Simulation summary

Ag2S (space group Cmcm), (010) surface, 11.1-Å-thick slab / DFT (PBE) / surface energy 0.1 J/m²
tetragonal GeO2, neutral Ge vacancy (VGe), 24-atom simulation cell / LAK / net spin moment of the cell 4 μB / largest spin moment on one atom 0.528 μB